formula  method  remark  standard deviation over sites beside voids of the energy as two hydroxyls minus that as the intact molecule [eV]
one H₂O impurity, intact or dissociated to a hydroxyl pair, in a-In-Ga-O (In:Ga = 1:5)  DD-PBE0  a learned potential made the glass; not checked against measurements, and a related check on crystals missed  0.26
one H₂O impurity, intact or dissociated to a hydroxyl pair, in a-Ga-Zn-O (Ga:Zn = 1:2)  DD-PBE0  a learned potential made the glass; not checked against measurements, and a related check on crystals missed  0.25